Calculated properties

* a-In–Ga–Zn–O with cation ratio In:Ga:Zn = 1:1:4, O atom (bonded to 2 Ga and 1 Zn; to 2 Ga and 2 Zn without the defect; 3.34 Å from the defect) at an O vacancy holding one H (charge -1; as H on metal; the missing O was bonded to 1 In and 2 Zn; nearest metals Zn at 1.9 Å, Zn at 1.9 Å, In at 2.5 Å, Zn at 3.0 Å and Ga at 3.1 Å): r2SCAN (remark: not checked against measurements; a learned potential made the glass; metals trap two of the electrons, and in HSE06 such forms are almost never as stable as charge +1; includes a lasting rearrangement of the glass; without the cell's charged background, about 0.2 eV higher per unit of positive charge; with the core hole its sign may differ) initial-state O 1s core-level binding energy shift relative to the O average in the defect-free film 0.28 eV, initial-state ΔBE(O 1s) vs. the same atom without the defect -0.41 eV
* orthorhombic (Pca2_1) Hf0.5Zr0.5O2(001) ferroelectric capacitor with Mo(110) electrodes at zero bias, 8 cation planes thick, ordered alloy, bcc Mo strained to fit the film, abrupt single-domain model, polarization counted from cubic fluorite, polarized from bottom to top, with one O vacancy between cation planes 6 and 7 from the bottom, on a site that is threefold in the bulk, one per 79 Å², neutral cell, planes counted from the interface that the polarization points away from: r2SCAN+rVV10 (remark: not checked against measurements) out-of-plane polar offset Δz(cation–anion) at cation plane 2 0.27 angstrom, out-of-plane polar offset Δz(cation–anion) at cation plane 3 0.28 angstrom, out-of-plane polar offset Δz(cation–anion) at cation plane 4 0.28 angstrom, out-of-plane polar offset Δz(cation–anion) at cation plane 5 0.29 angstrom, out-of-plane polar offset Δz(cation–anion) at cation plane 6 0.28 angstrom, out-of-plane polar offset Δz(cation–anion) at cation plane 7 0.29 angstrom
* ZrSiO4 (space group I41/amd), interstitial Cu: G0W0 from r2SCAN + r2SCAN relaxation energies (remark: a lower state may be missing; less sure for a partly filled d or f shell; the carriers may be the host's own; the host's gap may be too narrow; not converged with the cell's size; not checked against measurements) (2+/+) charge transition level above the VBM 2.51 eV
* GaN (gallium nitride), N-site F, charge +1, spin 1/2, about Cs symmetry, nucleus: N with 4 Ga at 1.94 to 1.95 Å, 1.95 Å from the atom with the most spin: PBEsol on HSE06 geometries (remark: this charge is never the stable one) isotropic part of the nitrogen-14 hyperfine tensor 28.0 MHz, ¹⁴N dipolar HFCC A_dip (A∥ = A_iso + 2A_dip) 2.83 MHz, ¹⁴N NQCC -0.20 MHz, site spin magnetisation (Voronoi-cell integration) 0.066 electrons